compound  system  theory  remark  potential energy of interaction with the atoms 0.2 Å apart [eV]  potential energy of interaction with the atoms 0.25 Å apart [eV]  potential energy of interaction with the atoms 0.3 Å apart [eV]  potential energy of interaction with the atoms 0.35 Å apart [eV]  potential energy of interaction with the atoms 0.4 Å apart [eV]  potential energy of interaction with the atoms 0.45 Å apart [eV]
isolated neutral Si–Sr diatomic system  lowest electronic state found, relative to the separate atoms  scalar-relativistic PBE0  not checked against measurements  9963.3  6150.8  4003.1  2745.2  1971.9  1462.2